Computed values

| Formula | Symmetry | Method | Result |
|---|---|---|---|
| V6InAl | Pm-3 | r2SCAN | 11 component of the elastic stiffness tensor in Voigt notation 191 GPa; 12 component of the elastic stiffness tensor in Voigt notation 80.5 GPa; 44 component of the elastic stiffness tensor in Voigt notation 49.8 GPa |
| Li2SrUF8 | I-4, tetragonal | r²SCAN+U | atomic volume 13.2 Å3/atom |